First-principles data

Crystal & Space group & Method & Result & lab value \\
\hline
Ba$_2$UN$_3$ & Cmme & r2SCAN & D$_{calc}$ 7.21 g/cc; E$_{hull}$ (compound itself excluded from the hull) 37 meV per atom; E$_{coh}$ 5.16 eV/atom & - \\
Ba$_2$CuUO$_6$ & I4/m & r2SCAN+U & D$_{calc}$ 7.50 g/cc; E$_{hull}$ (compound itself excluded from the hull) 16 meV per atom & - \\
Pr2Ni & C2/m & r2SCAN & D$_{calc}$ 6.92 g/cc; E$_{hull}$ (compound itself excluded from the hull) 8 meV per atom; N(E$_F$) 0.86 per eV per atom & - \\
Ta$_3$O$_2$ & Aem2 & r2SCANh & D$_{calc}$ 13.49 g/cc; E$_{hull}$ (compound itself excluded from the hull) 83 meV per atom & - \\
Rb$_2$BaO$_2$ & P2$_1$/c & r2SCAN+rVV10 & D$_{calc}$ 4.51 g/cc; E$_{hull}$ (compound itself excluded from the hull) 33 meV per atom; E$_{coh}$ 3.69 eV/atom & - \\
Ca$_3$AuSn$_3$ & C2/m & r2SCAN & D$_{calc}$ 5.79 g/cc; E$_{hull}$ (compound itself excluded from the hull) 0 meV per atom; E$_{coh}$ 3.55 eV/atom; N(E$_F$) 0.24 per eV per atom & - \\
In$_3$SbSe$_2$ & I4/mmm & r2SCAN+rVV10 & D$_{calc}$ 6.73 g/cc; E$_{hull}$ (compound itself excluded from the hull) 64 meV per atom; E$_{coh}$ 3.13 eV/atom; N(E$_F$) 0.30 per eV per atom & - \\
Zr$_5$Sn$_3$ & P6$_3$/mcm & r2SCAN+rVV10 & D$_{calc}$ 7.47 g/cc; E$_{hull}$ (compound itself excluded from the hull) -30 meV per atom; E$_{coh}$ 5.71 eV/atom; N(E$_F$) 0.48 per eV per atom & - \\
Sc3Ni4Ge2Si2 & Immm & r2SCAN & D$_{calc}$ 5.97 g/cc; E$_{hull}$ (compound itself excluded from the hull) -23 meV per atom; E$_{coh}$ 5.20 eV/atom; N(E$_F$) 0.41 per eV per atom & - \\
Zr$_4$C$_2$O & C2/m & r2SCAN & D$_{calc}$ 6.61 g/cc; E$_{hull}$ (compound itself excluded from the hull) 55 meV per atom; N(E$_F$) 0.35 per eV per atom & - \\
Sn3SiO8 & Immm & r2SCAN & D$_{calc}$ 6.45 g/cc; E$_{hull}$ (compound itself excluded from the hull) 130 meV per atom; E$_{coh}$ 5.09 eV/atom & - \\
Ge3SiO8 & P3221 & r2SCAN & D$_{calc}$ 3.88 g/cc; E$_{hull}$ (compound itself excluded from the hull) 51 meV per atom; E$_{coh}$ 5.32 eV/atom & - \\
Sb$_3$AsTe$_6$ & P2$_1$/m & r2SCAN+rVV10 & D$_{calc}$ 5.96 g/cc; E$_{hull}$ (compound itself excluded from the hull) 42 meV per atom; E$_{coh}$ 2.70 eV/atom & - \\
Cu$_2$MoO$_4$ & Fddd & r2SCAN+U & D$_{calc}$ 4.19 g/cc; E$_{hull}$ (compound itself excluded from the hull) 76 meV per atom & - \\
beta-sodium gallate & - & r2SCAN & D$_{calc}$ 3.95 g/cc; E$_{hull}$ (compound itself excluded from the hull) -115 meV per atom; E$_{coh}$ 4.44 eV/atom & density 3.91 g/cm³ (β-NaFeO2 type) \\
Ti$_2$Pt$_3$ & Cmcm & r2SCAN & D$_{calc}$ 14.51 g/cc; E$_{hull}$ (compound itself excluded from the hull) 15 meV per atom; E$_{coh}$ 6.29 eV/atom; N(E$_F$) 0.56 per eV per atom & - \\
magnesium metasilicate post-perovskite & Cmcm & r2SCAN & D$_{calc}$ 4.10 g/cc; E$_{hull}$ (compound itself excluded from the hull) 246 meV per atom; E$_{coh}$ 5.80 eV/atom & MgSiO3 (orthoenstatite, Pbca): density 3.209 g/cm³ \\
NaSn$_4$Se$_8$ & R-3m & r2SCAN+rVV10 & D$_{calc}$ 5.22 g/cc; E$_{hull}$ (compound itself excluded from the hull) 21 meV per atom; E$_{coh}$ 3.36 eV/atom; N(E$_F$) 0.22 per eV per atom & - \\
Ca2PCl & R-3m & r2SCAN & D$_{calc}$ 2.40 g/cc; E$_{coh}$ 4.15 eV/atom & - \\
wurtzite CdS & P63mc & r2SCAN+rVV10 & D$_{calc}$ 4.79 g/cc; E$_{hull}$ (compound itself excluded from the hull) -395 meV per atom; E$_{coh}$ 2.99 eV/atom & density 4.82 g/cm³ (300 K), cohesive energy 2.84 eV per atom (heats of formation) \\
MnPd3Ge2 & Pnma & r2SCAN & D$_{calc}$ 9.55 g/cc; E$_{hull}$ (compound itself excluded from the hull) -6 meV per atom; E$_{coh}$ 4.35 eV/atom; N(E$_F$) 0.29 per eV per atom & - \\
V$_2$SnC MAX phase & - & PBEsol & D$_{calc}$ 7.33 g/cc; E$_{hull}$ (compound itself excluded from the hull) -6 meV per atom; N(E$_F$) 0.74 per eV per atom & - \\
Sc$_4$Ag$_3$Zn & P4/mmm & r2SCAN & D$_{calc}$ 6.04 g/cc; E$_{hull}$ (compound itself excluded from the hull) -1 meV per atom; N(E$_F$) 0.65 per eV per atom & - \\
Nb$_4$AlC$_3$ & P6$_3$/mmc & r2SCAN & D$_{calc}$ 6.95 g/cc; E$_{hull}$ (compound itself excluded from the hull) 10 meV per atom; E$_{coh}$ 7.17 eV/atom; N(E$_F$) 0.28 per eV per atom & density 7 g/cm³ (413 MAX phase) \\